DFT results

[BLYP] NbCuAg (P63/mmc, no. 194) (remark: doubtful: it includes the strain energy of another functional's geometry): formation energy = 0.20 eV/atom
[DFT-r2SCAN] CoNiZnGe (I-4m2, no. 119): formation energy = -0.10 eV/atom
[MACE-MPA-0 (machine-learned potential)] Cu2Sb (dicopper antimonide) (Fm-3m, no. 225): formation energy = 0.16 eV/atom; vs experimental value: Cu2Sb (γ, P4/nmm): formation enthalpy = -12.6 kJ/mol
[MS2] MgAs2 (Pna21, no. 33): formation energy = -0.36 eV/atom